formula & space group & method & result \\
\hline
MgCdTeSe & R3m & Boltzmann equation in r2SCAN+rVV10 & wave-like tunneling fraction of the lattice thermal conductivity at 300 K from the Boltzmann transport equation with r2SCAN 1.00 %; anisotropy factor κ_lat(max)/κ_lat(min) at T = 300 K from the BTE with the r2SCAN meta-GGA 1.25; lattice contribution to the thermal conductivity along the least conducting axis at 300 K, calculated by solving the BTE with the r²SCAN functional 5.61 W m-1 K-1; r2SCAN Boltzmann-equation mean phonon linewidth relative to frequency at 300 K 1.50 %; average lattice thermal conductivity at 300 K (r2SCAN+rVV10) 6.55 W m-1 K-1 \\
intermetallic MgAl7 & Fm-3m, No. 225 & DFT (r2SCAN) & net magnetization 0.00 μ_B/atom \\